Simulation summary

HSE06 on r2SCAN geometries run on a-InGaZnO4 model prepared by cooling at 3 K/ps, O atom (bonded to 2 In and 1 Zn; 3.35 Å from the defect) at an O vacancy (charge +2; the missing O was bonded to 1 In, 1 Ga and 2 Zn; nearest metals Zn at 2.2 Å, In at 2.5 Å, Ga at 2.7 Å, Zn at 3.0 Å and In at 3.5 Å) (remark: such values missed their lab check; a learned potential made the glass; includes a lasting rearrangement of the glass) finished: ¹⁷O QCC (C_Q) = 6.53 MHz